First-principles data

## Mg4ScZn5(110) surface (space group P4/mmm), 6.9 Å thin film
DFT (r2SCAN) results
remark: doubtful: the cells may differ in a second way, such as a distortion that only some of them made, so their differences needn't come from the stated change
surface energy per unit area: 0.94 J/m^2

## Ag2CdSiSeTe3 (space group P1)
PET-OMAD-S (machine-learned potential) results
enthalpy of formation: -0.15 eV per atom

## SrMgZnSb2O8 (space group P3)
hybrid DFT (HSE06) results
remark: doubtful
hole effective mass (harmonic mean over directions): 6.147 m0

## MgLaRu2Ge2 (space group P4mm), substitutional Cu on the Ru site, 1 out of 8
DFT-PBEsol results
substitutional energy: 1.06 eV

## ScAg8 (space group I4/mmm)
PET-OMat-S (machine-learned potential) results
cell volume per atom: 18.2 Å³ per atom

## Al5B2N7 (space group R3m), substitutional C on the N site (site 5 of 7), dopant: C, 14.3%
DFT (r2SCAN) results
unit-cell edge length a: 2.964 Å
unit cell dimension c: 51.58 Å
average distance from the dopant site to its nearest neighbor: 1.567 Å
change in cell volume per atom: 2.031 %

## Mn3Ge (space group Pm-3n)
DFT (LDA) results
remark: doubtful
cell volume per atom: 10.9 Å³ per atom

## beta-Sr2SiO4 (space group P21/c), Hf substituting for Sr (8-fold site), 1 in 8
hybrid DFT (HSE06) results
remark: doubtful: differences from other cells or methods may come from unequal k-meshes, smearings or other settings
max. atomic spin moment ms: 1.089 Bohr magnetons

## Ba2IrCuO6 (space group I4/m), neutral Ba vacancy defect, 30-atom supercell, elemental reference states
DFT-PBEsol results
remark: not the ground state; doubtful
E_f: 7.00 eV

## VMo (space group Pm-3m), substitutional Hf on the vanadium site, 1 out of 16
TM results
density of states within about 0.4 eV of the Fermi energy: 0.911 states/eV per atom

## La2Ru5Si4 (space group Fmmm)
PET-OMat-S (machine-learned potential) results
isotropic shear modulus μ (Hill approximation): 72.07 GPa
E_VRH: 185.2 GPa
ν_VRH: 0.285

## NbMo5Pt2 (space group P-4m2)
DFT (r2SCAN) results
enthalpy of formation: -0.17 eV per atom